| Crystal | Symmetry | Theory | Remark | Undoped Seebeck coefficient with scattering by density of states (300 K) [μV/K] | Undoped Seebeck coefficient with scattering by density of states (600 K) [μV/K] | Undoped Seebeck coefficient with scattering by density of states (900 K) [μV/K] |
|---|---|---|---|---|---|---|
| CuCoZrS4 | Imma | r2SCAN with spin–orbit coupling | The undoped crystal's own electrons and holes change the coefficient by 10 μV/K or more up to 10¹⁸ per cm³ at 300 K, up to 10²⁰ at 600 K and up to 10²⁰ at 900 K, and the second set's often at heavier doping and lower temperature too. Those values, of which some even have their sign reversed, hang on the gap, and on giving electrons and holes the same relaxation time. r2SCAN usually makes a gap too narrow | -94 | -47 | -26 |